DFT results

Crystal; System; Functional; Remark; Result
regular Si-Si bond with added H and OH near the interface of SiO2 on Si(001) (model 3); 1.6 Å into the Si from interface 1; r2SCAN; "one site in one model; a metastable level in HSE06; a lower structure may be missing; its rebonding leaves an atom further out short of a bond; its depth differs with its charge; the same calculation in HSE06 missed its lab check"; transition level above valence band of Si (+2/+1) 0.08 eV
Si vacancy near the interface of a HfO₂/SiO₂ stack on Si(001); 1.7 Å into the Si from interface 1, the upper (001) face of Si against SiO2, at a site bonded to 4 Si; TASK; "one site in one model; a nearby site is lower; a lower state of another sort isn't counted; the defect moves or rebonds away from this site; includes a wider rearrangement of the stack; the same calculation in HSE06 missed its lab check"; transition level above valence band of Si (+1/0) 0.08 eV
B occupying a lattice site of Si with additional H near the interface between a film of HfO₂ and its Si(001) substrate; 0.0 Å into the amorphous HfO2 from interface 1, the upper (001) face of Si against HfO2; HSE06; "one site in one model; one charge is only metastable; the passivant doesn't stay bonded at the defect; this method missed its lab check"; "transition level above valence band of Si (0/-1) 2.20 eV; transition level above valence band of Si (0/-2) 1.27 eV"
V_Si–H complex near the interface of Si₃N₄ on Si(001); 3.8 Å into the Si from interface 1; HISS; "one site in one model; one charge is only metastable; a broken-symmetry spin state; the same calculation in HSE06 missed its lab check"; transition level above valence band of Si (-1/-2) 1.45 eV
added Cl atom at a regular Si-Si bond near the Si₄O₅N₂/Si(001) interface; 1.0 Å into the Si from interface 1; r2SCAN; "one site in one model; a metastable level in HSE06; the defect moves or rebonds away from this site; its rebonding leaves an atom further out short of a bond; the same calculation in HSE06 missed its lab check"; transition level above valence band of Si (+1/0) 0.65 eV